DFT results

With r²SCAN+rVV10, we obtain for Y5ZnTe4 [I4/m, No. 87] a bulk modulus B0 of 62 GPa.
With r2SCAN, we obtain for Ta5W6Mo [Immm, No. 71] an unscreened free-carrier plasma energy ħω_p of 7.19 eV, a lowest of the three principal unscreened plasma energies of 6.99 eV, a plasmonic figure of merit −ε′/ε″ at 633 nm of 0.23, a solar absorptance of an opaque sample of 35 %, a T_lum (film thickness 10 nm) of 24 % and a width of the hyperbolic region of 0.00 eV.
Calculations on YbHfP2 [R-3m, No. 166] with r2SCAN yield a mean Yb Bader volume of 14.8 Å^3, a mean Hf Bader volume of 13.4 Å^3 and a mean P Bader volume of 25.5 Å^3.
With r2SCAN, we obtain for ZrZn8 [I4/mmm, No. 139] a Zr 4d projected DOS at the Fermi level (states/eV per Zr atom) of 1.01 and a Zn 3d projected DOS at the Fermi level (states/eV per Zn atom) of 0.009.
Calculations on TaNi2Au [I-4m2] with r2SCAN yield a magnetic moment per atom of 0.07 μB per atom.
Calculations on Sm3OsO7 [Cmcm, No. 63] with r2SCAN yield a density-of-states mass of conduction electrons of 3.6 m0, an effective density of states for electrons at T = 300 K of 1.7e+20 cm^-3, a splitting between the lowest CB and the next like-spin CB of 0.00 eV, an effective hole mass of 12 m0, a density-of-states mass md* for holes of 15 m0 and an effective DOS Nv (T = 300 K) of 1.4e+21 cm^-3.
With r2SCAN, we obtain for V6IrAs [Pm-3, No. 200] an occupation n_3d per V atom of 4.0, a normalized first moment of the occupied V 3d projected density of states about EF of -1.86 eV, an occupation n_5d per Ir atom of 7.8, a normalized first moment of the occupied Ir 5d projected density of states about EF of -3.99 eV, an occupation n_4s per As atom of 1.5 and a normalized first moment of the occupied As 4s projected density of states about EF of -12.74 eV.
Calculations on KTbO2 [R-3m] with r²SCAN shifted to the HSE06 gap yield a zero-frequency electronic refractive index of 1.81, an electronic part of the relative permittivity (εel) of 3.29, a refractive index at 589 nm of 1.84, a long-wavelength refractive-index anisotropy of 0.077, a 589 nm birefringence of 0.083 and an Abbe's number of 41.
With r2SCAN, we obtain for LiPtF5 [C2/c] an E_hull of 44 meV/atom, a cohesion energy of 3.65 eV per atom, a theoretical density of 5.27 g/cm3 and an E_form (SOC) of -2.004 eV per atom.
Calculations on VMnAl [I4mm, No. 107] with r2SCAN yield an average volume per atom of 13.9 Å³ per atom.
With r²SCAN+rVV10 shifted to the HSE06 gap, we obtain for Ba2AgInTe5 [Cmc21] a refractive index along the a axis at 589 nm of 3.00, an index of refraction for b-polarized light (589 nm) of 2.98 and an index of refraction along c at a wavelength of 589 nm of 4.44.
With r²SCAN+rVV10 shifted to the HSE06 gap, we obtain for Bi2Se3 [R-3c, No. 167] a refractive index at 589 nm (E ⊥ c) of 5.78 and an index of refraction along c at a wavelength of 589 nm of 5.29.
Calculations on Sc2In3Ga3 [Pmmm, No. 47] with r2SCAN yield a mean Sc Bader volume of 12.3 Å^3, a mean In Bader volume of 23.5 Å^3 and a mean Ga Bader volume of 21.3 Å^3.
With r²SCAN+rVV10, we obtain for C16H13FO2S [P-1, No. 2] a density-of-states mass of conduction electrons of 8.1 m0, an effective density of states for electrons at T = 300 K of 5.8e+20 cm^-3, a ΔE to next CB of 0.11 eV, an effective hole mass of 4.2 m0, a density-of-states mass md* for holes of 4.9 m0 and an effective DOS Nv (T = 300 K) of 2.7e+20 cm^-3.
Calculations on VNi6Sn [P4/mmm, No. 123] with r2SCAN (remark: metallic, and in good metals electrons carry most of the heat) yield a Pugh's ductility index (B/G) of 2.23, a longitudinal elastic wave velocity (vl) of 5.99 km s⁻¹, a shear wave velocity of 3.17 km s⁻¹, an average acoustic velocity of 3.54 km s⁻¹, a Debye temperature (ΘD) of 465 K and a minimum lattice thermal conductivity κ_min of 1.3 W/(m K).
With r2SCAN, we obtain for Y2Co3Ga [P63/mmc] an average volume per atom of 16.6 Å³ per atom.
Calculations on ScHfRuRh [F-43m, No. 216] with r2SCAN yield an elastic modulus c11 of 319 GPa, an elastic modulus c12 of 109 GPa and an elastic modulus c44 of 72.0 GPa.
With r2SCAN, we obtain for LaPtZn [Pnma, No. 62] an occupation n_3d per Zn atom of 10 and a normalized first moment of the occupied Zn 3d projected density of states about EF of -7.29 eV.
With r2SCAN, we obtain for Ca2Fe3B5 [C2, No. 5] a Ca 3d projected DOS at the Fermi level (states/eV per Ca atom) of 0.15, a Fe 3d projected DOS at the Fermi level (states/eV per Fe atom) of 0.44 and a B 2p projected DOS at the Fermi level (states/eV per B atom) of 0.082.
Calculations on HfNAt [Pmmn, No. 59] with r²SCAN+rVV10 yield a mh* along a of 0.13 m0, a hole effective mass along the c axis of 1.3 m0 and a hole effective mass along the b axis of 2.7 m0.
Calculations on CaPd4 [Imma, No. 74] with r2SCAN yield a shortest Pd–Pd distance of 2.66 Å and a shortest Ca–Pd distance of 2.81 Å.
With r2SCAN, we obtain for Ga8Ge [Fmmm] an occupation n_4s per Ga atom of 1.2, a normalized first moment of the occupied Ga 4s projected density of states about EF of -5.49 eV, an occupation n_4p per Ga atom of 1.8, a normalized first moment of the occupied Ga 4p projected density of states about EF of -4.19 eV, an occupation n_4s per Ge atom of 1.5 and a normalized first moment of the occupied Ge 4s projected density of states about EF of -7.78 eV.
Calculations on Li5Mg7 [C2/m, No. 12] with r2SCAN yield a ρλ product along the least favorable axis of 16.0 ×10⁻¹⁶ Ω m².
With r2SCAN, we obtain for Zr2Ru5SiB2 [P4/mbm] a principal component of the electric field gradient at the zirconium site of -7.03 ×10²¹ V/m², a ηQ(Zr) of 0.64, a magnitude of CQ(Zr) of 29.9 MHz, a frequency of the uppermost Zr NQR line of 8.40 MHz, a principal component of the electric field gradient at the silicon site of 2.68 ×10²¹ V/m² and a ηQ(Si) of 0.00.
Calculations on NbW2Mo3 [Cmmm, No. 65] with r2SCAN yield a mean Nb Bader volume of 13.8 Å^3, a mean W Bader volume of 17.4 Å^3 and a mean Mo Bader volume of 15.9 Å^3.
With r2SCAN, we obtain for Y3Mg3CuGaAl [P-6, No. 174] (remark: metallic, and in good metals electrons carry most of the heat) a Pugh's ductility index (B/G) of 1.51, a longitudinal elastic wave velocity (vl) of 5.39 km s⁻¹, a shear wave velocity of 3.20 km s⁻¹, an average acoustic velocity of 3.54 km s⁻¹, a Debye temperature (ΘD) of 374 K and a minimum lattice thermal conductivity κ_min of 0.82 W/(m K).
With r2SCAN, we obtain for La2Ru5Ga9 [I4/mmm, No. 139] an occupation n_4s per Ga atom of 1.0, a normalized first moment of the occupied Ga 4s projected density of states about EF of -7.05 eV, an occupation n_4p per Ga atom of 2.0 and a normalized first moment of the occupied Ga 4p projected density of states about EF of -3.73 eV.
With r²SCAN+rVV10, we obtain for ZrTe [P4/nmm, No. 129] a mean Zr Bader volume of 17.6 Å^3 and a mean Te Bader volume of 32.9 Å^3.
With r2SCAN, we obtain for NiPt9Zn2 [P4/mmm] a magnetic moment per atom of 0.00 μB per atom.
With r²SCAN+rVV10, we obtain for LiInAl2Cl8 [P-3m1, No. 164] a magnitude of CQ(In) of 65.8 MHz, a frequency of the uppermost In NQR line of 11.0 MHz, a principal component of the electric field gradient at the aluminum site of -0.94 ×10²¹ V/m², a ηQ(Al) of 0.00, a magnitude of CQ(Al) of 3.34 MHz and a frequency of the uppermost Al NQR line of 1.00 MHz.
Calculations on Sc2GaAl2 [Amm2, No. 38] with r2SCAN yield an imaginary part of the interband dielectric function at 0.5 eV of 38, an imaginary part of the interband dielectric function at 0.75 eV of 32, an imaginary part of the interband dielectric function at 1 eV of 25, an imaginary part of the interband dielectric function at 1.25 eV of 27, an imaginary part of the interband dielectric function at 1.5 eV of 25 and an imaginary part of the interband dielectric function at 2 eV of 21.
Calculations on Mn3Cr2Te8 [P-3m1, No. 164] with r²SCAN+rVV10 yield an elastic modulus c11 of 77.0 GPa, an elastic modulus c12 of 28.4 GPa, an elastic modulus c13 of 28.3 GPa, an elastic modulus c33 of 48.8 GPa, an elastic modulus c44 of 25.3 GPa and an elastic modulus c14 of 3.7 GPa.